First-principles data

r2SCAN run on interstitial O at the coincidence interface of tetragonal MoSi2(110) with Ru(0001), most stable site, one solute atom per 1.24 nm², matched at 7:19 surface cells, rotated by 4.2°, Ru strained by 1.6% and 1.3% (remark: an idealized interface, with no sites tried inside the Ru) finished: distance between the oxygen solute and its closest ruthenium neighbor = 1.94 angstrom, distance between the oxygen solute and its closest molybdenum neighbor = 2.03 angstrom, distance between the oxygen solute and its closest silicon neighbor = 2.39 angstrom, O solute charge from Bader analysis = -1.04 e, Voronoi atomic volume of segregated O = 10.0 Å³